DFT results

triclinic C18H20MnN4O6S2 (P-1, No. 2)
functional: r2SCAN+rVV10
effective density of valence states at 300 K: 5.1e+20 per cm³
distance to the next valence band of its spin: 0.25 eV
distance to the valence top of the other spin: 1.55 eV

monoclinic RbCuInCl6 (C2, No. 5)
functional: r2SCAN+rVV10
effective density of valence states at 300 K: 7.1e+20 per cm³
distance to the next valence band of its spin: 0.55 eV
distance to the valence top of the other spin: 0.10 eV

cubic Fr3FeH6 (Fm-3m, No. 225)
functional: r2SCAN
effective density of valence states at 300 K: 1.3e+21 per cm³
distance to the next valence band of its spin: 0.00 eV
distance to the valence top of the other spin: 0.74 eV

orthorhombic K5MnCl8 (Cmmm, No. 65)
functional: r2SCAN+U+rVV10
effective density of valence states at 300 K: 7.6e+20 per cm³
distance to the next valence band of its spin: 0.56 eV
distance to the valence top of the other spin: 0.61 eV

Fr2KGdAt6 (Fm-3m)
functional: r2SCAN+rVV10
effective density of valence states at 300 K: 2.7e+20 per cm³
distance to the next valence band of its spin: 0.00 eV
distance to the valence top of the other spin: 0.01 eV

trigonal K3AmSb2O6 (P-3m1, No. 164)
functional: r2SCAN
effective density of valence states at 300 K: 6.3e+20 per cm³
distance to the next valence band of its spin: 0.00 eV
distance to the valence top of the other spin: 1.93 eV

rhombohedral Rb3Tl3MnCl8 (R-3m, No. 166)
functional: r2SCAN+U+rVV10
effective density of valence states at 300 K: 7.2e+20 per cm³
distance to the next valence band of its spin: 0.00 eV
distance to the valence top of the other spin: 0.10 eV

monoclinic LiMoF6 (C2/m, No. 12)
functional: r2SCAN+U
effective density of valence states at 300 K: 2.2e+21 per cm³
distance to the next valence band of its spin: 2.91 eV
distance to the valence top of the other spin: 2.97 eV

monoclinic USnSe3 (P21/m, No. 11)
functional: r2SCAN+rVV10
effective density of valence states at 300 K: 1.3e+19 per cm³
distance to the next valence band of its spin: 0.14 eV
distance to the valence top of the other spin: 0.01 eV

triclinic Mo13O33 (P1, No. 1)
functional: r2SCAN+U
effective density of valence states at 300 K: 1.3e+20 per cm³
distance to the next valence band of its spin: 0.11 eV
distance to the valence top of the other spin: 0.14 eV

orthorhombic Rb2VCl6 (Immm, No. 71)
functional: r2SCAN+U+rVV10
effective density of valence states at 300 K: 8.7e+19 per cm³
distance to the next valence band of its spin: 0.30 eV
distance to the valence top of the other spin: 0.37 eV

monoclinic Sr(XeF2)3(PF6)2 (C2/m, No. 12)
functional: r2SCAN+rVV10
effective density of valence states at 300 K: 2.4e+21 per cm³
distance to the next valence band: 0.00 eV

orthorhombic MgFe2O4 (Imma, No. 74)
functional: r2SCAN+U
effective density of valence states at 300 K: 2.8e+19 per cm³
distance to the next valence band of its spin: 0.32 eV
distance to the valence top of the other spin: 0.44 eV

rhombohedral GaMo4S8 (R3m, No. 160)
functional: r2SCAN
effective density of valence states at 300 K: 3.4e+20 per cm³
distance to the next valence band of its spin: 0.03 eV
distance to the valence top of the other spin: 0.09 eV

monoclinic Rb2PuBr4F2 (C2/m, No. 12)
functional: r2SCAN+rVV10
effective density of valence states at 300 K: 2.3e+19 per cm³
distance to the next valence band of its spin: 0.14 eV
distance to the valence top of the other spin: 0.38 eV

monoclinic KNiGa2(PO4)3·2H2O (C2/c, No. 15)
functional: r2SCAN+U
effective density of valence states at 300 K: 1.7e+20 per cm³
distance to the next valence band of its spin: 0.00 eV
distance to the valence top of the other spin: 0.14 eV

KAm(NH2)4 (C2/c)
functional: r2SCAN
effective density of valence states at 300 K: 3e+20 per cm³
distance to the next valence band of its spin: 0.07 eV
distance to the valence top of the other spin: 1.75 eV

triclinic Ba2Cu2Te4O11Br2 (P-1, No. 2)
functional: r2SCAN
effective density of valence states at 300 K: 1.1e+20 per cm³
distance to the next valence band of its spin: 0.15 eV
distance to the valence top of the other spin: 0.00 eV

rhombohedral NiPdF6 (R-3, No. 148)
functional: r2SCAN+U
effective density of valence states at 300 K: 6.2e+20 per cm³
distance to the next valence band of its spin: 0.00 eV
distance to the valence top of the other spin: 0.02 eV

cubic spinel CdCr2O4
functional: r2SCAN+U
effective density of valence states at 300 K: 1e+21 per cm³
distance to the next valence band of its spin: 0.00 eV
distance to the valence top of the other spin: 1.23 eV

triclinic K(O2)4 (P1, No. 1)
functional: r2SCAN
effective density of valence states at 300 K: 7.4e+20 per cm³
distance to the next valence band of its spin: 2.59 eV
distance to the valence top of the other spin: 1.10 eV

monoclinic RbCrI3 (C2/c, No. 15)
functional: r2SCAN+U+rVV10
effective density of valence states at 300 K: 2.4e+20 per cm³
distance to the next valence band of its spin: 0.00 eV
distance to the valence top of the other spin: 0.06 eV

Mn2InTaO6 (R3)
functional: r2SCAN+U
effective density of valence states at 300 K: 1.7e+20 per cm³
distance to the next valence band of its spin: 0.00 eV
distance to the valence top of the other spin: 0.18 eV

rhombohedral NiSO3·6H2O (R3, No. 146)
functional: r2SCAN+U+rVV10
effective density of valence states at 300 K: 1.1e+21 per cm³
distance to the next valence band of its spin: 0.62 eV
distance to the valence top of the other spin: 0.01 eV